DFT results

Within r2SCAN+D3(BJ), Ba2Sb2O7 [#74] (remark: doubtful: it includes the strain energy of another functional's geometry) is found to have an enthalpy of formation of -2.3 eV per atom. Within PBEsol, Nb3IrPd2 [#123] (remark: without LO-TO splitting) is found to have a highest Γ-point phonon frequency of 228 cm-1. Ti5MoN6 [P-3m1] was studied in PBEsol, where its B_0 equals 311 GPa. Ni2AuGa [#123] (+1.2% equibiaxial strain in (001)) was studied in HSE06, where its average volume per atom equals 13 A^3/atom. NaAg4Cl5 [#139] (+1.5% [001] uniaxial strain, lateral dimensions fixed) was studied in HSE06, where its minimum optical phonon frequency ω_min at the Γ point (imaginary modes negative) equals 25.38 cm-1. Within PBEsol, TaTiWMo [#99] (remark: without LO-TO splitting) is found to have a highest Γ-point phonon frequency of 286 cm-1. AgAl2B6 [#191] was studied in HSE12s+SOC, where its average volume per atom equals 9 A^3/atom. In3Ga4P7 [#160] was studied in r2SCAN, where its mass per unit volume equals 4.414 g/cm3, its mean NN distance equals 2.399 angstrom, its lattice parameter along the a axis equals 3.990 angstrom, its c-axis length equals 68.77 angstrom and its P-site bond length averaged over the 4 nearest neighbours equals 2.449 angstrom.